Formula  System  Theory  Remark  Result
CdS:I (wurtzite, P6₃mc) with I replacing 2.78% of the S atoms (5.5×10²⁰ cm⁻³)  periodic dopant array, charge state q = 0, cell fixed to the undoped r2SCAN+rVV10 lattice, no SOC  HSE06 on r²SCAN geometries  not checked against measurements  Fermi level position above the CBM 0.966 eV
cubic BN (F-43m) with O on 3.12% of the N sites (2.7×10²¹ cm⁻³)  periodic array of neutral dopants, at the undoped r2SCAN lattice, no spin-orbit coupling  LAK on r²SCAN geometries  not checked against measurements  EF − EC (rigid-band approximation, undoped host at the same electron concentration) 0.721 eV; rigid-band DOS at EF of the host at the same n-type carrier concentration 6e+21 per eV per cm³
β-Ga2O3 (space group C2/m) doped with 6.3×10²⁰ cm⁻³ Nb substituting for 1.67% of the Ga  neutral dopants periodically arranged on Cs sites with 6-fold oxygen coordination, undoped lattice constants from r2SCAN, SOC omitted  TASK on r²SCAN geometries  not checked against measurements; the band is ill-defined, so it's taken as rigid; dopant states pin the Fermi level, so the carrier count is an estimate  Fermi level position above the CBM 0.503 eV
In2O3 (Ia-3) with Ce on 6.25% of the In sites (1.9×10²¹ cm⁻³)  periodic array of neutral dopants, site beside 6 O, at the undoped r2SCAN lattice, site symmetry 2, no spin-orbit coupling  LAK on r²SCAN geometries  not checked against measurements; another form is close in energy, and other methods may prefer it; dopant states pin the Fermi level, so the carrier count is an estimate  EF − EC (rigid-band approximation, undoped host at the same electron concentration) 0.928 eV; rigid-band DOS at EF of the host at the same n-type carrier concentration 1.2e+21 per eV per cm³
ZnO:Ge (P6₃mc) with [Ge] = 8.8×10²⁰ cm⁻³ (2.08% of Zn sites)  neutral dopants in a periodic supercell, lattice constants fixed at the undoped r2SCAN values, 3m site symmetry, without SOC  TASK on r²SCAN geometries  not checked against measurements  EF − EC (rigid-band approximation, undoped host at the same electron concentration) 1.400 eV; rigid-band DOS at EF of the host at the same n-type carrier concentration 2.5e+21 per eV per cm³
BP:C (F-43m, [C] = 1.3×10²¹ cm⁻³, 3.12% of the B sublattice)  neutral dopants on a regular lattice, r2SCAN cell of the dopant-free crystal, SOC off  HSE06 on r²SCAN geometries  not checked against measurements  EF − EC (rigid-band approximation, undoped host at the same electron concentration) 0.310 eV; rigid-band DOS at EF of the host at the same n-type carrier concentration 6.9e+21 per eV per cm³
cubic SrTiO3 (Pm-3m) with Ta/(Ta+Ti) = 3.7% (6.2×10²⁰ cm⁻³)  neutral dopants on a regular lattice, r2SCAN cell of the dopant-free crystal, SOC off  TASK on r²SCAN geometries  not checked against measurements; forms that distort the whole host were lower  Fermi level position above the CBM 0.105 eV
ZnO:Y (P6₃mc) with [Y] = 5.9×10²⁰ cm⁻³ (1.39% of Zn sites)  neutral dopants on a regular lattice, r2SCAN cell of the dopant-free crystal, SOC off  LAK on r²SCAN geometries  not checked against measurements  Fermi level referenced to the CBM in the charged, jellium-compensated undoped cell with as many conduction electrons 0.836 eV
InGaZnO4 (R3m) containing 1.4×10²¹ cm⁻³ of As_Zn defects (11.1% of Zn sites)  layer-segregated Ga–Zn crystal, periodic neutral dopants, host r2SCAN lattice, Wyckoff site symmetry 1, SOC off  LAK on r²SCAN geometries  not checked against measurements; another form is close in energy, and other methods may prefer it  Fermi level position above the CBM 1.075 eV
chlorine-doped cubic SrTiO3 (space group Pm-3m), 2.08% O-site substitution, 1.0×10²¹ cm⁻³  neutral dopants on a regular lattice, r2SCAN cell of the dopant-free crystal, SOC off  r2SCAN  not checked against measurements; forms that distort the whole host were lower  Fermi level position above the CBM 0.155 eV
Zn2SnO4 (P4122), with 12.5% of Zn replaced by W (3.1 × 10^21 cm^-3)  dopants: neutral and periodic, site neighbors: 6 O, lattice: undoped r2SCAN, site symmetry: 2, SOC: off  TASK on r²SCAN geometries  not checked against measurements; the Fermi level is uncertain  Fermi level position above the CBM 1.704 eV
rutile-phase GeO2 (space group P42/mnm) with 3.12% of the O atoms replaced by Cl (2.2×10²¹ cm⁻³)  neutral dopants on a regular lattice, r2SCAN cell of the dopant-free crystal, SOC off  HSE06 on r²SCAN geometries  not checked against measurements  Fermi level position above the CBM 1.563 eV